Simulation summary

Crystal	Symmetry	Case	Theory	Remark	Result
Ti3In2Se6	#12	-	HSE06	-	density of states within about 0.4 eV of the Fermi level 0.494 states/eV per atom
manganese gallate (MnGa2O4)	#12	(110) face, 11.5 Å thick layer	r²SCAN+rVV10	not the ground state	largest spin moment on one atom 4.319 μB
SbSeO	#5	atomically thin sheet, 3-layer slab	HSE06+D3(BJ)	-	calculated smallest direct gap 2.071 eV
La2GaTe	#63	(001) face, 8.7 Å thick layer	PBEsol	-	density of states within about 0.2 eV of the Fermi level 0.911 states/eV per atom
V8Rh	#139	v_V^0 (next to 2 Rh and 6 V), calculated in a cell of 27 atoms	rev-vdW-DF2	-	density of states within about 0.4 eV of the Fermi level 1.238 states/eV per atom
Pd6AuSn12	R-3	neutral Pd vacancy, 38-atom cell, from the pure elements	HSE06	doubtful: it includes the strain energy of another functional's geometry	formation energy 1.76 eV
nickel(II) telluride (NiTe)	#160	S_Te, 1/15 substitution	r²SCAN+SOC	doubtful: it includes the strain energy of another functional's geometry	substitution energy -0.12 eV
Ca4MgAg	#123	Ca_i^0, calculated in a cell of 24 atoms	r2SCAN	-	density of states within about 0.4 eV of the Fermi level 0.808 states/eV per atom
Ti2Ru3Ni2Al3	C2/m	-	PBEsol	-	volume 13.1 Å³/atom
Pt4Pd3Al	#139	V_Pd^0 (next to 4 Al and 8 Pt), 32-atom cell, chemical potentials of the pure elements	r2SCAN	-	formation energy 0.95 eV
Sc2SbO2	I4/mmm	Mo substituting for Sb, 1 in 5	PBEsol	-	substitution energy 3.18 eV
Nb2Ni7	C2/m	V substituting for Nb, 25% V	r2SCAN	-	density of states within about 0.4 eV of the Fermi level 0.908 states/eV per atom